Simulation summary

When an O atom (bonded to 3 In and 1 Ga; 3.47 Å from the defect) at interstitial H (charge +1; as a hydroxyl; nearest metals Ga at 2.3 Å, In at 2.6 Å, Ga at 2.6 Å, Zn at 2.7 Å and Ga at 2.9 Å) in amorphous InGaZnO4 is calculated with r2SCAN meta-GGA (remark: such values missed their lab check; a learned potential made the glass), the ¹⁷O C_Q is -1.68 MHz and the electric-field-gradient (EFG) asymmetry η is 0.83.